r2SCAN gives BaCa2O3 in P-3m1 a ΔEf of -2.98 eV/atom.
r2SCAN gives La2Ni4GeP3 in P4mm, No. 99 a ΔEf of -0.97 eV/atom.
HSE06 predicts that ordered Mg0.8Hg0.2S in Cmc21, No. 36 has a ΔEf of -1.31 eV/atom.
r2SCAN+U gives Mn2Te3O8 in C2/c, No. 15 a ΔEf of -1.51 eV/atom.
HSE06 predicts that InVO4 in P-1 has a ΔEf of -2.04 eV/atom.
r2SCANh predicts that ordered BeSn0.875Si0.125As2 in I-4, No. 82 has a ΔEf of -0.26 eV/atom.
r2SCAN+D4 gives (HNO3)(XeF2) in Pnma, No. 62 a ΔEf of -0.55 eV/atom.
r2SCAN+rVV10 predicts that CsI5 (cesium iodide) in Cmcm, No. 63 has a ΔEf of -0.61 eV/atom.
r2SCAN+U predicts that BaPr2NiO5 in Immm has a ΔEf of -2.96 eV/atom.
r2SCAN+rVV10 predicts that CuCd3AlTe5 (copper cadmium aluminum telluride) in C2221, No. 20 has a ΔEf of -0.46 eV/atom.
revTPSS gives ZnZr6N4 in Cmcm a ΔEf of -1.46 eV/atom.
Experiment gives ZnGeAs2 (I-42d) a formation enthalpy of -73.2 kJ/mol. r2SCAN+rVV10 gives chalcopyrite ZnGeAs2 in I-42d, No. 122 a ΔEf of -0.21 eV/atom.